First-principles data

α-cristobalite SiO2(101) terminated by 4.9 non-geminal single silanol groups per nm², reaction O-H* + SiH2I2 → O-SiH2I* + HI (first ligand exchange), A = 1.63 nm² per surface cell / transition-state theory on ωB97M-V//r2SCAN+rVV10 with a CCSD(T) cluster correction (remark: r2SCAN+rVV10 missed its lab check on barriers) / base-10 logarithm of the per-site rate (s⁻¹, per free site) of barrier crossing from the gas at 1 Torr and 100 °C -4.9 / base-10 logarithm of the per-site rate (s⁻¹, per free site) of barrier crossing from the gas at 1 Torr and 200 °C -3.9 / base-10 logarithm of the per-site rate (s⁻¹, per free site) of barrier crossing from the gas at 1 Torr and 300 °C -3.3 / base-10 logarithm of the per-site rate (s⁻¹, per free site) of barrier crossing from the gas at 1 Torr and 400 °C -2.8 / common logarithm of the rate constant in s⁻¹ for the adsorbed reactant to cross the barrier at 100 °C 0.7 / common logarithm of the rate constant in s⁻¹ for the adsorbed reactant to cross the barrier at 200 °C 3.0
Si(111) covered by 1 ML Cl (one per top Si atom), etch step (*Si)3SiCl + HF(g) → (*Si)2SiClF + *SiH (HF breaking the Si-Si back bond), surface area of 1.15 nm² per cell / transition-state theory on ωB97M-V//r2SCAN+rVV10 (remark: r2SCAN+rVV10 missed its lab check on barriers; a higher saddle may lie on the way; other bonds change too) / log10 of the rate per empty site in s⁻¹ for gas-phase reactant at 1 Torr crossing the barrier at 25 °C -36.4 / log10 of the rate per empty site in s⁻¹ for gas-phase reactant at 1 Torr crossing the barrier at 250 °C -19.6 / log10 of the rate per empty site in s⁻¹ for gas-phase reactant at 1 Torr crossing the barrier at 600 °C -10.6 / lg(k/s⁻¹) at 25 °C, reactant already adsorbed -30.1